Calculated properties

Ir(MeCp)(chd) adsorbed on Ir(211), chd: 1,3-cyclohexadiene by rev-vdW-DF2 (remark: some starts fell apart, so it may be short-lived) => shortest adsorbate-surface Ir-Ir bond length 2.60 Å, shortest interfacial C–Ir bond, adsorbate C to surface Ir 2.12 Å, longest C–C bond in the adsorbed species 1.54 Å, longest Ir-C bond length in the adsorbate 2.27 Å